Computed values

Crystal  Space group  System  Method  Remark  Result
hexagonal La3MnGaS7  P63  neutral La vacancy, 24 atoms per supercell  DFT-r2SCAN  not the ground state  net spin magnetisation per cell 7 Bohr magnetons; max. atomic spin moment ms 3.737 Bohr magnetons
CuAsO4  I41md  (110) surface, 9.0 Å film  v2-sregTM  -  calculated VBM–CBM gap 0.18 eV
D022 NbPd3  I4/mmm  Zr substituting for Pd (site 1 of 2), 1 in 27  DFT-r2SCAN  -  energy of substitution 0.57 eV
(101) tetragonal HfAgGe2 surface  P4/nmm  10.7 Å thick film  HISS  -  electron work function 5.02 eV